crystal & case & functional & remark & number of s electrons gained within the atom's sphere on introducing the defect \\
\hline
amorphous indium gallium zinc oxide with an atomic ratio of In:Ga:Zn = 1:3:2 & Ga atom (with a share of the trapped electrons; neighbours O at 1.85, 1.91 and 1.99 Å; nearest metal Zn at 2.33 Å; 3.67 Å from the defect) at interstitial H (charge -1; as a hydroxyl; nearest metals Ga at 2.5 Å, Zn at 2.5 Å, Ga at 2.6 Å, In at 3.0 Å and Zn at 3.4 Å) & r2SCAN & a learned potential made the glass; metals trap two of the electrons, and in HSE06 such forms are almost never as stable as charge +1 & 0.16 \\
low-density a-InGaZnO$_4$ model with ρ = 4.75 g·cm⁻³ & In atom (with a share of the trapped electrons; neighbours O at 2.09, 2.13, 2.22 and 2.23 Å; nearest metal In at 2.72 Å; 3.64 Å from the defect) at interstitial H (charge -1; as a hydroxyl; nearest metals Ga at 2.4 Å, Zn at 2.6 Å, In at 2.8 Å, Zn at 3.3 Å and Zn at 3.4 Å) & r2SCAN & a learned potential made the glass; metals trap two of the electrons, and in HSE06 such forms are almost never as stable as charge +1; includes a lasting rearrangement of the glass & 0.08 \\